First-principles data

Mg2AuGaSe4 [#121], neutral magnesium antisite on the gold site, vs. pure elements, 32 atoms/cell / HSE (remark: doubtful: it includes the strain energy of another functional's geometry) / formation energy E_f: -0.99 eV